optB88-vdW//rev-vdW-DF2 run on CO overlayer on NiSi(010) (mixed Ni/Si termination, b < a < c), cell cross-section 1.16 nm^2 (remark: not checked against measurements) finished: mean energy of adsorption per adsorbed species at 12.1 nm⁻² (more negative = stronger binding, zero = unbound) = -0.92 eV, mean energy of adsorption per adsorbed species at 13.9 nm⁻² (more negative = stronger binding, zero = unbound) = -0.79 eV
r²SCAN+rVV10//rev-vdW-DF2 run on C6H8 (1,3-cyclohexadiene) adlayer on Ir(211), 1.09 nm² cell, chd: 1,3-cyclohexadiene (remark: not checked against measurements) finished: mean energy of adsorption per adsorbed species at 0.9 nm⁻² (more negative = stronger binding, zero = unbound) = -3.89 eV, mean energy of adsorption per adsorbed species at 1.8 nm⁻² (more negative = stronger binding, zero = unbound) = -3.79 eV, mean energy of adsorption per adsorbed species at 2.7 nm⁻² (more negative = stronger binding, zero = unbound) = -3.28 eV
optB88-vdW//rev-vdW-DF2 run on adlayer of tmeda on Al/Ni-terminated NiAl(110), 0.94 nm² cell, tmeda: tetramethylethylenediamine (remark: not checked against measurements) finished: mean energy of adsorption per adsorbed species at 1.1 nm⁻² (more negative = stronger binding, zero = unbound) = -1.57 eV, mean energy of adsorption per adsorbed species at 2.1 nm⁻² (more negative = stronger binding, zero = unbound) = -1.32 eV
rev-vdW-DF2 run on adsorbed CH3 on the Ru/Si-terminated (110) surface of CsCl-type RuSi, cell cross-section 0.97 nm^2 (remark: not checked against measurements; the surface itself rearranges; a forced packing, past saturation) finished: mean energy of adsorption per adsorbed species at 11.3 nm⁻² (more negative = stronger binding, zero = unbound) = -1.38 eV, mean energy of adsorption per adsorbed species at 12.3 nm⁻² (more negative = stronger binding, zero = unbound) = -1.21 eV
rev-vdW-DF2 run on CH3 adsorbed on Co/Si-terminated CoSi(100), cell cross-section 1.17 nm^2 (remark: not checked against measurements) finished: mean energy of adsorption per adsorbed species at 0.9 nm⁻² (more negative = stronger binding, zero = unbound) = -2.30 eV, mean energy of adsorption per adsorbed species at 3.4 nm⁻² (more negative = stronger binding, zero = unbound) = -2.27 eV, mean energy of adsorption per adsorbed species at 5.1 nm⁻² (more negative = stronger binding, zero = unbound) = -2.25 eV, mean energy of adsorption per adsorbed species at 6.8 nm⁻² (more negative = stronger binding, zero = unbound) = -2.13 eV, mean energy of adsorption per adsorbed species at 8.5 nm⁻² (more negative = stronger binding, zero = unbound) = -2.00 eV, mean energy of adsorption per adsorbed species at 10.2 nm⁻² (more negative = stronger binding, zero = unbound) = -1.78 eV
r²SCAN+rVV10//rev-vdW-DF2 run on (10-15) surface of ruthenium covered with adsorbed ethylbenzene, 1.69 nm² cell, PhEt: ethylbenzene (remark: not checked against measurements) finished: mean energy of adsorption per adsorbed species at 0.6 nm⁻² (more negative = stronger binding, zero = unbound) = -3.15 eV, mean energy of adsorption per adsorbed species at 1.2 nm⁻² (more negative = stronger binding, zero = unbound) = -2.97 eV, mean energy of adsorption per adsorbed species at 1.8 nm⁻² (more negative = stronger binding, zero = unbound) = -2.94 eV, mean energy of adsorption per adsorbed species at 2.4 nm⁻² (more negative = stronger binding, zero = unbound) = -2.84 eV
rev-vdW-DF2 run on an adlayer of NO on Al-terminated γ-TiAl(110), 1.37 nm² cell (remark: not checked against measurements; at best metastable in rev-vdW-DF2; a structure isn't fully relaxed) finished: mean energy of adsorption per adsorbed species at 11.0 nm⁻² (more negative = stronger binding, zero = unbound) = -2.75 eV
r²SCAN+rVV10//rev-vdW-DF2 run on AlCl adlayer on the Ni(111) surface, cell cross-section 0.85 nm^2 (remark: not checked against measurements) finished: mean energy of adsorption per adsorbed species at 9.4 nm⁻² (more negative = stronger binding, zero = unbound) = -3.46 eV, mean energy of adsorption per adsorbed species at 10.6 nm⁻² (more negative = stronger binding, zero = unbound) = -3.25 eV
r²SCAN+rVV10//rev-vdW-DF2 run on CO* on Si-terminated tetragonal WSi2(112), cell cross-section 1.24 nm^2 (remark: not checked against measurements; at best metastable in rev-vdW-DF2; a forced packing, past saturation) finished: mean energy of adsorption per adsorbed species at 12.9 nm⁻² (more negative = stronger binding, zero = unbound) = -0.38 eV
optB88-vdW//rev-vdW-DF2 run on AlCl adlayer on the Cu(111) surface, cell cross-section 0.9 nm^2 (remark: not checked against measurements; the surface itself rearranges; at best metastable in rev-vdW-DF2) finished: mean energy of adsorption per adsorbed species at 13.3 nm⁻² (more negative = stronger binding, zero = unbound) = -1.66 eV
rev-vdW-DF2 run on an adlayer of PF3 on Si-terminated IrSi(011) (axes b < a < c), 1.57 nm² cell (remark: not checked against measurements; the surface itself rearranges; at best metastable in rev-vdW-DF2; a forced packing, past saturation) finished: mean energy of adsorption per adsorbed species at 6.4 nm⁻² (more negative = stronger binding, zero = unbound) = -0.60 eV
optB88-vdW//rev-vdW-DF2 run on CO adlayer on the W(110) surface, cell cross-section 1.14 nm^2 finished: mean energy of adsorption per adsorbed species at 0.9 nm⁻² (more negative = stronger binding, zero = unbound) = -1.95 eV, mean energy of adsorption per adsorbed species at 3.5 nm⁻² (more negative = stronger binding, zero = unbound) = -2.01 eV, mean energy of adsorption per adsorbed species at 5.3 nm⁻² (more negative = stronger binding, zero = unbound) = -1.95 eV, mean energy of adsorption per adsorbed species at 7.0 nm⁻² (more negative = stronger binding, zero = unbound) = -1.94 eV, mean energy of adsorption per adsorbed species at 8.8 nm⁻² (more negative = stronger binding, zero = unbound) = -1.92 eV, mean energy of adsorption per adsorbed species at 10.5 nm⁻² (more negative = stronger binding, zero = unbound) = -1.92 eV